At the PBEsol level, Cs2Ge2TeSeS4 (P1) shows a static relative permittivity of 9.2.